We ran DFT-r2SCAN on Hf8FeCo2 (C2/m, No. 12) and found that its states at the Fermi level per eV per atom of its element (Hf 5d) is 0.53, its states at the Fermi level per eV per atom of its element (Fe 3d) is 0.43 and its states at the Fermi level per eV per atom of its element (Co 3d) is 0.45.
We ran DFT-r2SCAN on Sc2MnFe3 (P6_3/mmc, No. 194) and found that its states at the Fermi level per eV per atom of its element (Sc 3d) is 0.80, its states at the Fermi level per eV per atom of its element (Mn 3d) is 0.57 and its states at the Fermi level per eV per atom of its element (Fe 3d) is 0.51.
We ran DFT-r2SCAN on La3Ag4In7 (C2/m, No. 12) and found that its states at the Fermi level per eV per atom of its element (La 5d) is 0.82, its states at the Fermi level per eV per atom of its element (La 4f) is 0.084, its states at the Fermi level per eV per atom of its element (Ag 4d) is 0.060, its states at the Fermi level per eV per atom of its element (In 5s) is 0.045 and its states at the Fermi level per eV per atom of its element (In 5p) is 0.35.
We ran DFT-r2SCAN on V4C2AsS (P-6m2, No. 187) and found that its states at the Fermi level per eV per atom of its element (V 3d) is 0.99, its states at the Fermi level per eV per atom of its element (C 2p) is 0.063, its states at the Fermi level per eV per atom of its element (As 4s) is 0.015, its states at the Fermi level per eV per atom of its element (As 4p) is 0.18 and its states at the Fermi level per eV per atom of its element (S 3p) is 0.12.
When RbTe2O6 (Fd-3m) is calculated with DFT-r2SCAN, the states at the Fermi level per eV per atom of its element (Te 5s) is 0.055, the states at the Fermi level per eV per atom of its element (Te 5p) is 0.010 and the states at the Fermi level per eV per atom of its element (O 2p) is 0.026.
When Ni6AlSb (P4/mmm, No. 123) is calculated with DFT-r2SCAN, the states at the Fermi level per eV per atom of its element (Ni 3d) is 0.78, the states at the Fermi level per eV per atom of its element (Al 3p) is 0.055, the states at the Fermi level per eV per atom of its element (Sb 5s) is 0.002 and the states at the Fermi level per eV per atom of its element (Sb 5p) is 0.12.
When Ag3In2Sn (Cmcm) is calculated with DFT-r2SCAN, the states at the Fermi level per eV per atom of its element (Ag 4d) is 0.056, the states at the Fermi level per eV per atom of its element (In 5s) is 0.12, the states at the Fermi level per eV per atom of its element (In 5p) is 0.48, the states at the Fermi level per eV per atom of its element (Sn 5s) is 0.087 and the states at the Fermi level per eV per atom of its element (Sn 5p) is 0.53.
When FeNi2Zn (I4/mmm, No. 139) is calculated with DFT-r2SCAN, the states at the Fermi level per eV per atom of its element (Fe 3d) is 0.27, the states at the Fermi level per eV per atom of its element (Ni 3d) is 0.24 and the states at the Fermi level per eV per atom of its element (Zn 3d) is 0.008.
We ran DFT-r2SCAN on LaRuCu (Imma, No. 74) and found that its states at the Fermi level per eV per atom of its element (La 5d) is 0.56, its states at the Fermi level per eV per atom of its element (La 4f) is 0.082, its states at the Fermi level per eV per atom of its element (Ru 4d) is 0.97 and its states at the Fermi level per eV per atom of its element (Cu 3d) is 0.10.
When CaY2Cu6 (P6/mmm, No. 191) is calculated with DFT-r2SCAN, the states at the Fermi level per eV per atom of its element (Ca 3d) is 0.43, the states at the Fermi level per eV per atom of its element (Y 4d) is 1.02 and the states at the Fermi level per eV per atom of its element (Cu 3d) is 0.064.
When Y4RuCd (F-43m, No. 216) is calculated with DFT-r2SCAN, the states at the Fermi level per eV per atom of its element (Y 4d) is 0.98, the states at the Fermi level per eV per atom of its element (Ru 4d) is 0.36 and the states at the Fermi level per eV per atom of its element (Cd 4d) is 0.013.
We ran DFT-r2SCAN on Ba2RhPd3Ge4 (P-4m2, No. 115) and found that its states at the Fermi level per eV per atom of its element (Ba 5d) is 0.48, its states at the Fermi level per eV per atom of its element (Rh 4d) is 0.97, its states at the Fermi level per eV per atom of its element (Pd 4d) is 0.30, its states at the Fermi level per eV per atom of its element (Ge 4s) is 0.045 and its states at the Fermi level per eV per atom of its element (Ge 4p) is 0.61.
We ran DFT-r2SCAN on Mg2GaSi (Amm2, No. 38) and found that its states at the Fermi level per eV per atom of its element (Ga 4s) is 0.036, its states at the Fermi level per eV per atom of its element (Ga 4p) is 0.25 and its states at the Fermi level per eV per atom of its element (Si 3p) is 0.21.
When Ag3AuIn (Pnma) is calculated with DFT-r2SCAN, the states at the Fermi level per eV per atom of its element (Ag 4d) is 0.051, the states at the Fermi level per eV per atom of its element (Au 5d) is 0.082, the states at the Fermi level per eV per atom of its element (In 5s) is 0.16 and the states at the Fermi level per eV per atom of its element (In 5p) is 0.47.
We ran DFT-r2SCAN on Co4Ir3 (P-1, No. 2) and found that its states at the Fermi level per eV per atom of its element (Co 3d) is 0.89 and its states at the Fermi level per eV per atom of its element (Ir 5d) is 0.79.
We ran DFT-r2SCAN on NbAu8 (I4/mmm, No. 139) and found that its states at the Fermi level per eV per atom of its element (Nb 4d) is 2.30 and its states at the Fermi level per eV per atom of its element (Au 5d) is 0.15.
When Ni3Rh3Ga (R-3, No. 148) is calculated with DFT-r2SCAN, the states at the Fermi level per eV per atom of its element (Ni 3d) is 1.03, the states at the Fermi level per eV per atom of its element (Rh 4d) is 1.01, the states at the Fermi level per eV per atom of its element (Ga 4s) is 0.053 and the states at the Fermi level per eV per atom of its element (Ga 4p) is 0.19.
When NiPd5Zn4 (P4/mmm, No. 123) is calculated with DFT-r2SCAN, the states at the Fermi level per eV per atom of its element (Ni 3d) is 1.46, the states at the Fermi level per eV per atom of its element (Pd 4d) is 0.17 and the states at the Fermi level per eV per atom of its element (Zn 3d) is 0.006.
We ran DFT-r2SCAN on TaW4Mo5 (P4/mmm, No. 123) and found that its states at the Fermi level per eV per atom of its element (Ta 5d) is 0.30, its states at the Fermi level per eV per atom of its element (W 5d) is 0.27 and its states at the Fermi level per eV per atom of its element (Mo 4d) is 0.56.
When La2PtSn3 (Pmm2, No. 25) is calculated with DFT-r2SCAN, the states at the Fermi level per eV per atom of its element (La 5d) is 0.71, the states at the Fermi level per eV per atom of its element (La 4f) is 0.077, the states at the Fermi level per eV per atom of its element (Pt 5d) is 0.15, the states at the Fermi level per eV per atom of its element (Sn 5s) is 0.043 and the states at the Fermi level per eV per atom of its element (Sn 5p) is 0.19.
We ran r2SCAN+rVV10 on TlAuSe (Imma, No. 74) and found that its states at the Fermi level per eV per atom of its element (Tl 6s) is 0.005, its states at the Fermi level per eV per atom of its element (Tl 6p) is 0.014, its states at the Fermi level per eV per atom of its element (Au 5d) is 0.011 and its states at the Fermi level per eV per atom of its element (Se 4p) is 0.061.
When MnPdAl2 (P4/mmm) is calculated with DFT-r2SCAN, the states at the Fermi level per eV per atom of its element (Mn 3d) is 0.74, the states at the Fermi level per eV per atom of its element (Pd 4d) is 0.18 and the states at the Fermi level per eV per atom of its element (Al 3p) is 0.24.
When Zr3Cu2Zn3 (P-62m) is calculated with DFT-r2SCAN, the states at the Fermi level per eV per atom of its element (Zr 4d) is 1.76, the states at the Fermi level per eV per atom of its element (Cu 3d) is 0.28 and the states at the Fermi level per eV per atom of its element (Zn 3d) is 0.021.
We ran DFT-r2SCAN on VZnGa (P4/nmm) and found that its states at the Fermi level per eV per atom of its element (V 3d) is 0.90, its states at the Fermi level per eV per atom of its element (Zn 3d) is 0.008, its states at the Fermi level per eV per atom of its element (Ga 4s) is 0.042 and its states at the Fermi level per eV per atom of its element (Ga 4p) is 0.19.
We ran DFT-r2SCAN on Ni6IrZn (P4/mmm, No. 123) and found that its states at the Fermi level per eV per atom of its element (Ni 3d) is 0.79, its states at the Fermi level per eV per atom of its element (Ir 5d) is 0.81 and its states at the Fermi level per eV per atom of its element (Zn 3d) is 0.007.
We ran DFT-r2SCAN on Gd4C2Br3 (Pnma, No. 62) and found that its states at the Fermi level per eV per atom of its element (Gd 5d) is 0.37, its states at the Fermi level per eV per atom of its element (Gd 4f) is 0.005, its states at the Fermi level per eV per atom of its element (C 2p) is 0.049 and its states at the Fermi level per eV per atom of its element (Br 4p) is 0.024.
We ran DFT-r2SCAN on ScRuRh2B (P4/mmm, No. 123) and found that its states at the Fermi level per eV per atom of its element (Sc 3d) is 0.089, its states at the Fermi level per eV per atom of its element (Ru 4d) is 0.86, its states at the Fermi level per eV per atom of its element (Rh 4d) is 0.54 and its states at the Fermi level per eV per atom of its element (B 2p) is 0.032.
We ran DFT-r2SCAN on MgRh2Bi2 (Pmmn) and found that its states at the Fermi level per eV per atom of its element (Rh 4d) is 0.58, its states at the Fermi level per eV per atom of its element (Bi 6s) is 0.058 and its states at the Fermi level per eV per atom of its element (Bi 6p) is 0.36.
We ran DFT-r2SCAN on RhPt2Al3 (P4/mmm, No. 123) and found that its states at the Fermi level per eV per atom of its element (Rh 4d) is 0.38, its states at the Fermi level per eV per atom of its element (Pt 5d) is 0.33 and its states at the Fermi level per eV per atom of its element (Al 3p) is 0.21.
We ran DFT-r2SCAN on YHf2Co9 (R-3m, No. 166) and found that its states at the Fermi level per eV per atom of its element (Y 4d) is 0.48, its states at the Fermi level per eV per atom of its element (Hf 5d) is 0.56 and its states at the Fermi level per eV per atom of its element (Co 3d) is 1.14.
We ran DFT-r2SCAN on Ti2CuZn6 (Cmmm) and found that its states at the Fermi level per eV per atom of its element (Ti 3d) is 1.49, its states at the Fermi level per eV per atom of its element (Cu 3d) is 0.081 and its states at the Fermi level per eV per atom of its element (Zn 3d) is 0.012.
When La2Pd4PtGe3 (P-4m2, No. 115) is calculated with DFT-r2SCAN, the states at the Fermi level per eV per atom of its element (La 5d) is 0.62, the states at the Fermi level per eV per atom of its element (La 4f) is 0.093, the states at the Fermi level per eV per atom of its element (Pd 4d) is 0.30, the states at the Fermi level per eV per atom of its element (Pt 5d) is 0.41, the states at the Fermi level per eV per atom of its element (Ge 4s) is 0.049 and the states at the Fermi level per eV per atom of its element (Ge 4p) is 0.61.